formula; system; method; remark; result
OH-terminated amorphous HfO2 (6.7 OH nm⁻²); reaction acetone → acetone* (bound by its C and its O), 1.19 nm² cell; HSE06-D3(BJ)//r2SCAN+rVV10; "r2SCAN+rVV10 missed its lab check on barriers; one patch of a glass that a learned potential made"; "surface reaction barrier starting from the adsorbed state 0.54 eV; apparent barrier (transition state vs. separated reactants) -0.54 eV"
bare TiN(100) surface; reaction TiBr4 → TiBr3* + Br*, 1.16 nm² cell; r2SCAN+rVV10; not checked against measurements; ΔEr for forming the adsorbed products from the non-interacting reactants -3.52 eV
amorphous SiO2 with 4.1 OH per nm²; reaction O-H* + AlHMe2 → O-AlHMe* + CH4 (AlHMe2 = hydridodimethylaluminium), 1.45 nm² cell; r2SCAN+rVV10; "not checked against measurements; one patch of a glass that a learned potential made; the slab has a lower form"; overall reaction energy, separated reactants to separated products -2.87 eV
W(110) (clean surface); "MoO2Br2 adsorbed on a full inhibitor layer of butanethiol (bound by BuSH → C4H9S* + ½ H2; 6.1 per nm²), 1.48 nm² cell"; optB88-vdW//r2SCAN+rVV10; "not checked against measurements; the adsorbed precursor is ionized, so this holds only at about one per cell"; molecular ΔE_ads (negative for binding) -0.83 eV